Calculated properties

hcp Ni (P6_3/mmc), P = 4.5 GPa; LDA (remark: doubtful); average Fermi velocity: 2.056 10⁵ m/s
trigonal ordered VGe0.5Sn0.5 (P3m1); LDA; average Fermi velocity: 2.809 10⁵ m/s
orthorhombic AgMo (Cmmm), +2% [001] uniaxial strain, lateral dimensions fixed; LDA (remark: doubtful); average Fermi velocity: 4.925 10⁵ m/s
trigonal AuSbSn2 (P-3m1); GGA-PBEsol (remark: doubtful); average Fermi velocity: 10.19 10⁵ m/s
L12 Ag3In; LDA (remark: doubtful); average Fermi velocity: 12.41 10⁵ m/s
AgGaO2 (P4/mmm); PBE+D3(BJ); average Fermi velocity: 1.976 10⁵ m/s
orthorhombic FeNiPtRe (Pmmm), keeping the MnFePtNi lattice; GGA-PBE (remark: doubtful); average Fermi velocity: 2.350 10⁵ m/s
AuCu3-type LaPd3; GGA-PBEsol; average Fermi velocity: 7.402 10⁵ m/s; G_VRH: 53.56 GPa; Young's modulus (Voigt–Reuss–Hill average): 141.4 GPa; elastic constant C11: 193.5 GPa; elastic constant C12: 100.1 GPa; elastic constant C44: 58.68 GPa
cubic Ag3Sn (Pm-3m); optB88-vdW (remark: doubtful); average Fermi velocity: 10.98 10⁵ m/s
cubic AgCd (Pm-3m); LDA (VWN) (remark: doubtful); average Fermi velocity: 14.64 10⁵ m/s
rhombohedral BaO2Zr (R3m), uniaxial strain ε = -1% along [0001]; GGA-PBEsol; average Fermi velocity: 1.776 10⁵ m/s
rhombohedral ordered Zr0.5Ti0.5Ge (R-3m), uniaxial strain ε = -0.8% along [0001]; revTPSS (remark: doubtful); average Fermi velocity: 3.935 10⁵ m/s